{"compound": "W2Ru7Co", "space_group": "P3m1", "system": "+2.25% shear strain between [1-100] and [0001]", "method": "PET-OMat-S (machine-learned potential)", "strain energy per atom [meV/atom]": 2.624, "σ_shear [GPa]": 2.608}
{"compound": "CSi5", "space_group": "No. 21", "system": "biaxial ε∥ = +4.5%, (010) plane", "method": "PET-OMat-S (machine-learned potential)", "strain energy per atom [meV/atom]": 33.07, "average in-plane stress (tensile positive) [GPa]": 7.041}
{"compound": "delta-K3AlF6", "system": "under biaxial strain of +2% in the (001) plane, other dimensions fixed", "method": "DFT-r2SCAN", "strain energy per atom [meV/atom]": 3.418, "average in-plane stress (tensile positive) [GPa]": 2.191}
{"compound": "Ba2LaTaO6", "space_group": "No. 14", "system": "biaxial ε∥ = +2.4%, (010) plane", "method": "PET-MAD-S 1.6 (machine-learned potential)", "strain energy per atom [meV/atom]": 11.90, "average in-plane stress (tensile positive) [GPa]": 4.747}
{"compound": "LaY3Co2In2", "space_group": "No. 8", "system": "biaxial ε∥ = +2%, (001) plane", "method": "PET-OMat-S (machine-learned potential)", "strain energy per atom [meV/atom]": 5.823, "average in-plane stress (tensile positive) [GPa]": 1.818}
{"compound": "InF3", "space_group": "R-3c", "system": "-3% biaxial strain in the (0001) plane, other dimensions held", "method": "DFT-PBEsol", "remark": "doubtful: the pseudopotential, basis or grid may have caused an error", "strain energy per atom [meV/atom]": 4.504, "average in-plane stress (tensile positive) [GPa]": -1.138}
{"compound": "fluorite-type PtAl2", "system": "under uniaxial strain of -1% in the [111] direction", "method": "MACE-MPA-0 (machine-learned potential)", "strain energy per atom [meV/atom]": 0.688, "longitudinal stress in uniaxial tension (+) or compression (−) [GPa]": -1.272}
{"compound": "wurtzite CdS", "system": "uniaxially strained by +1% along [1-100], zero transverse strain", "method": "Stillinger-Weber (force field)", "strain energy per atom [meV/atom]": 0.909, "longitudinal stress in uniaxial tension (+) or compression (−) [GPa]": 1.166}
{"compound": "Pb5CdSe3Te3", "space_group": "No. 156", "system": "biaxial ε∥ = -4.5%, (11-20) plane", "method": "DFT-HSE06", "remark": "doubtful: two programs disagree under PBEsol", "strain energy per atom [meV/atom]": 32.56}
{"compound": "Gd2BiO2", "space_group": "I4/mmm", "system": "+1.5% shear strain between [100] and [001]", "method": "PET-OMat-S (machine-learned potential)", "strain energy per atom [meV/atom]": 0.359, "σ_shear [GPa]": 0.361}
{"compound": "Cu2Ni3Sn2", "space_group": "No. 12", "system": "biaxial ε∥ = -1.5%, (001) plane", "method": "PET-OMat-S (machine-learned potential)", "strain energy per atom [meV/atom]": 3.005, "average in-plane stress (tensile positive) [GPa]": -2.011}
{"compound": "Pd2AuTe6", "space_group": "No. 162", "system": "under biaxial strain of +2.4% in the (0001) plane, other dimensions fixed", "method": "PET-OMAD-S (machine-learned potential)", "strain energy per atom [meV/atom]": 14.21, "average in-plane stress (tensile positive) [GPa]": 3.698}
{"compound": "Ag2Te3", "space_group": "No. 43", "system": "[001]–[100] shear strain: +5.4%", "method": "PET-OMAD-S (machine-learned potential)", "strain energy per atom [meV/atom]": 3.962, "σ_shear [GPa]": 0.816}
{"compound": "HfSn2S2Se4", "space_group": "No. 8", "system": "under uniaxial strain of +1.6% in the [010] direction", "method": "r2SCAN+D3(BJ)", "strain energy per atom [meV/atom]": 2.171, "longitudinal stress in uniaxial tension (+) or compression (−) [GPa]": 1.737}
{"compound": "double perovskite LiLa2RuO6", "system": "biaxial ε∥ = -2.4%, (001) plane", "method": "SevenNet-l3i5 (machine-learned potential)", "strain energy per atom [meV/atom]": 6.773, "average in-plane stress (tensile positive) [GPa]": -3.605}
{"compound": "α′-Ga2S3", "space_group": "No. 9", "system": "[001]–[010] shear strain: +1.12%", "method": "DFT-r2SCAN", "strain energy per atom [meV/atom]": 0.239, "σ_shear [GPa]": 0.318}
{"compound": "C4H6", "space_group": "C2/m", "system": "-2.25% biaxial strain in the (001) plane", "method": "DFT (LDA)", "strain energy per atom [meV/atom]": 1.004, "average in-plane stress (tensile positive) [GPa]": -0.981}
{"compound": "Ir7Hg", "space_group": "Fm-3m", "system": "-0.5% biaxial strain in the (111) plane", "method": "PET-MAD-S 1.6 (machine-learned potential)", "strain energy per atom [meV/atom]": 1.301, "average in-plane stress (tensile positive) [GPa]": -2.860}
{"compound": "Ta3N5", "space_group": "Cmcm", "system": "-3% uniaxial strain along [001]", "method": "PET-OMat-S (machine-learned potential)", "strain energy per atom [meV/atom]": 12.02, "longitudinal stress in uniaxial tension (+) or compression (−) [GPa]": -9.943}
{"compound": "chalcopyrite AgAlSe2", "space_group": "No. 122", "system": "biaxial ε∥ = -1%, (001) plane", "method": "DFT-PBEsol", "strain energy per atom [meV/atom]": 0.866, "average in-plane stress (tensile positive) [GPa]": -0.571}
{"compound": "Hf3PtS2Se6", "space_group": "No. 10", "system": "uniaxially strained by +1% along [010], zero transverse strain", "method": "r2SCAN+D3(BJ)", "strain energy per atom [meV/atom]": 0.991, "longitudinal stress in uniaxial tension (+) or compression (−) [GPa]": 1.430}
{"compound": "4H-Ag", "space_group": "No. 194", "system": "under uniaxial strain of +2% in the [11-20] direction", "method": "MACE-MPA-0 (machine-learned potential)", "strain energy per atom [meV/atom]": 1.400, "longitudinal stress in uniaxial tension (+) or compression (−) [GPa]": 1.149}
{"compound": "Ti2NbCo6Ni3", "space_group": "No. 160", "system": "biaxial ε∥ = -1%, (11-20) plane", "method": "PET-OMat-S (machine-learned potential)", "strain energy per atom [meV/atom]": 2.684, "average in-plane stress (tensile positive) [GPa]": -3.678}
{"compound": "Cd6S2SeTe3", "space_group": "No. 156", "system": "under biaxial strain of -2.4% in the (10-10) plane, other dimensions fixed", "method": "SOGGA11", "strain energy per atom [meV/atom]": 12.48, "average in-plane stress (tensile positive) [GPa]": -2.102}
{"compound": "MnAg2", "space_group": "No. 12", "system": "biaxial ε∥ = +0.5%, (010) plane", "method": "PET-OMat-S (machine-learned potential)", "strain energy per atom [meV/atom]": 0.172, "average in-plane stress (tensile positive) [GPa]": 0.332}
{"compound": "wurtzite-stannite Cu2CdGeS4", "space_group": "Pmn21", "system": "-1.6% uniaxial strain along [001]", "method": "PET-OMAD-S (machine-learned potential)", "strain energy per atom [meV/atom]": 1.794, "longitudinal stress in uniaxial tension (+) or compression (−) [GPa]": -1.846}
{"compound": "Hg3Zn2S5", "space_group": "No. 119", "system": "under uniaxial strain of +1% in the [001] direction", "method": "Stillinger-Weber (force field)", "strain energy per atom [meV/atom]": 0.387, "longitudinal stress in uniaxial tension (+) or compression (−) [GPa]": 0.546}
{"compound": "Zr2Sn3Se10", "space_group": "No. 12", "system": "under uniaxial strain of +1.6% in the [010] direction", "method": "rev-vdW-DF2", "strain energy per atom [meV/atom]": 1.877, "longitudinal stress in uniaxial tension (+) or compression (−) [GPa]": 1.429}
{"compound": "Cd3In2Al", "space_group": "Cmmm", "system": "-1.2% biaxial strain in the (001) plane", "method": "DFT-r2SCAN", "remark": "doubtful", "strain energy per atom [meV/atom]": 1.903}
{"compound": "C11b Cr2Al", "space_group": "No. 139", "system": "under uniaxial strain of +2% in the [100] direction", "method": "PET-MAD-S 1.6 (machine-learned potential)", "strain energy per atom [meV/atom]": 3.500, "longitudinal stress in uniaxial tension (+) or compression (−) [GPa]": 4.658}
{"compound": "BaCu2O2", "space_group": "No. 141", "system": "biaxial ε∥ = +2%, (001) plane", "method": "DFT-PBEsol", "strain energy per atom [meV/atom]": 2.402}
{"compound": "C2N2S", "space_group": "No. 61", "system": "biaxial ε∥ = +3%, (100) plane", "method": "rVV10", "strain energy per atom [meV/atom]": 2.057, "average in-plane stress (tensile positive) [GPa]": 0.619}